{"compound": "ordered Sn0.5Ge0.5O2", "system": "nanosheet, uniaxial strain ε_xx = -1.6%, x ∥ shortest lattice vector", "method": "rigid-ion Morse (force field)", "lowest zone-center optical phonon frequency (negative if imaginary) [cm^-1]": 126.5}
{"compound": "NiCuAl2", "space_group": "P4/mmm", "system": "under biaxial strain of +1% in the (100) plane, other dimensions fixed", "method": "GGA-PBEsol", "lowest zone-center optical phonon frequency (negative if imaginary) [cm^-1]": 144.5}
{"compound": "Ga3Al3As5Sb", "space_group": "P3m1", "method": "SevenNet-l3i5 (machine-learned potential)", "lowest zone-center optical phonon frequency (negative if imaginary) [cm^-1]": 35.99}
{"compound": "vacancy-ordered double perovskite Cs2PdI6", "method": "GGA-PBEsol", "lowest zone-center optical phonon frequency (negative if imaginary) [cm^-1]": 31.27}